Q: What does PBEsol on HSE06 geometries give for a C substitutional on O (CO) in monoclinic HfO₂ in P2₁/c (charge +1, spin 1/2, on the O site with 3 Hf at a mean 2.08 Å, about C1 symmetry, nucleus: O with 4 Hf at 2.12 to 2.24 Å, 2.68 Å from the atom with the most spin)?
A: The Fermi contact hyperfine coupling a_iso of ¹⁷O is -4.51 MHz, the ¹⁷O axial hyperfine parameter b with A∥ = a + 2b is -2.11 MHz, the quadrupolar coupling constant χ of oxygen-17 is -0.78 MHz and the Voronoi spin population of the atom is 0.015 electrons.

Task: estimate the PBEsol on HSE06 geometries result for the N-N pair (NO–NO) in α-quartz SiO₂ in P3₂21 (charge +1, spin 1/2, about C1 symmetry, nucleus: O with 2 Si at 1.59 to 1.63 Å, 2.74 Å from the atom with the most spin).
Answer: Fermi contact hyperfine coupling a_iso of ¹⁷O -5.52 MHz, ¹⁷O axial hyperfine parameter b with A∥ = a + 2b -2.84 MHz, quadrupolar coupling constant χ of oxygen-17 -5.08 MHz and Voronoi spin population of the atom 0.017 electrons

Q: What does PBEsol on HSE06 geometries give for a Zn-site vacancy (VZn) in ZnO (charge +1, spin 3/2, about C3v symmetry, nucleus: O with 3 Zn at 1.91 Å, 3.41 Å from the atom with the most spin)?
A: The Fermi contact hyperfine coupling a_iso of ¹⁷O is -3.92 MHz, the ¹⁷O axial hyperfine parameter b with A∥ = a + 2b is -6.33 MHz, the quadrupolar coupling constant χ of oxygen-17 is 0.84 MHz and the Voronoi spin population of the atom is 0.175 electrons.

Q: What does r2SCAN on HSE06 geometries give for N on O's site in theta-Al2O3 in C2/m (charge 0, spin 1/2, on the O site with 3 Al at a mean 1.79 Å, about Cs symmetry, nucleus: O with 3 Al at 1.75 to 1.87 Å, 2.85 Å from the atom with the most spin, mean of 2 alike) (remark: in a test radical the isotropic part was over 25% off the all-electron value)?
A: The Fermi contact hyperfine coupling a_iso of ¹⁷O is -2.50 MHz and the ¹⁷O axial hyperfine parameter b with A∥ = a + 2b is -2.57 MHz.

Task: estimate the r2SCAN on HSE06 geometries result for a hafnium–oxygen divacancy (VHf–VO) in hafnon (HfSiO₄) (charge -3, spin 1/2, about Cs symmetry, nucleus: O with 1 Si at 1.63 Å and 2 Hf at 2.12 to 2.29 Å, 3.31 Å from the atom with the most spin, mean of 2 alike) (remark: in a test radical the isotropic part was over 25% off the all-electron value).
Answer: Fermi contact hyperfine coupling a_iso of ¹⁷O -3.49 MHz and ¹⁷O axial hyperfine parameter b with A∥ = a + 2b -1.46 MHz

Q: What does DD-PBE0 on HSE06 geometries give for a B substitutional on Si (BSi) in Si₂N₂O in Cmc2₁ (charge 0, spin 1/2, about C1 symmetry, nucleus: O with 2 Si at 1.62 to 1.64 Å, 2.77 Å from the atom with the most spin)?
A: The Fermi contact hyperfine coupling a_iso of ¹⁷O is -4.19 MHz, the ¹⁷O axial hyperfine parameter b with A∥ = a + 2b is -3.95 MHz, the quadrupolar coupling constant χ of oxygen-17 is -5.61 MHz and the Voronoi spin population of the atom is 0.020 electrons.

Task: estimate the HSE06 result for an Al substitutional on Zr (AlZr) in HfZrO₄ in Pc (polar orthorhombic phase, Hf and Zr in alternate (001) planes, charge 0, spin 1/2, about C1 symmetry, nucleus: O with 1 Al at 1.99 Å, 1 Zr at 2.04 Å and 1 Hf at 2.15 Å, 2.45 Å from the atom with the most spin) (remark: a lower, rearranged state exists).
Answer: Fermi contact hyperfine coupling a_iso of ¹⁷O -21.5 MHz, ¹⁷O axial hyperfine parameter b with A∥ = a + 2b -18.0 MHz, quadrupolar coupling constant χ of oxygen-17 -1.44 MHz, quadrupolar asymmetry parameter η_Q 0.62, Voronoi spin population of the atom 0.104 electrons and spin-up minus spin-down s occupation in the atom's PAW sphere 0.003 electrons

Q: What does PBEsol on HSE06 geometries give for the H-O pair (Hᵢ–Oᵢ) in InGaZnO₄ in P2/m (Ga and Zn ordered in rows, charge 0, spin 1/2, about C1 symmetry, nucleus: O with 1 Ga at 1.84 Å and 2 Zn at 1.95 to 2.02 Å, 2.33 Å from the atom with the most spin) (remark: this charge is never the stable one)?
A: The Fermi contact hyperfine coupling a_iso of ¹⁷O is -46.5 MHz, the ¹⁷O axial hyperfine parameter b with A∥ = a + 2b is -33.9 MHz, the quadrupolar coupling constant χ of oxygen-17 is 3.37 MHz and the Voronoi spin population of the atom is 0.213 electrons.

Q: What does PBEsol on HSE06 geometries give for the Fe-H pair (Fe_Ga–Hᵢ) in monoclinic Ga₂O₃ (charge +1, spin 5/2, on the Ga site with 6 O at a mean 2.00 Å, about Cs symmetry, nucleus: O with 1 H at 1.05 Å, 2 Ga at 1.93 Å and 1 Fe at 2.16 Å, 2.16 Å from the atom with the most spin)?
A: The Fermi contact hyperfine coupling a_iso of ¹⁷O is -11.2 MHz, the ¹⁷O axial hyperfine parameter b with A∥ = a + 2b is -2.19 MHz, the quadrupolar coupling constant χ of oxygen-17 is 1.89 MHz and the Voronoi spin population of the atom is 0.060 electrons.

Q: What does r2SCAN on HSE06 geometries give for a Ca substitutional on In (CaIn) in bixbyite In₂O₃ in Ia-3 (charge 0, spin 1/2, on the In site with 6 O at a mean 2.18 Å, about C1 symmetry, nucleus: O with 4 In at 2.13 to 2.29 Å, 2.73 Å from the atom with the most spin) (remark: a lower, rearranged state exists; in a test radical the isotropic part was over 25% off the all-electron value)?
A: The Fermi contact hyperfine coupling a_iso of ¹⁷O is -17.6 MHz and the ¹⁷O axial hyperfine parameter b with A∥ = a + 2b is -21.1 MHz.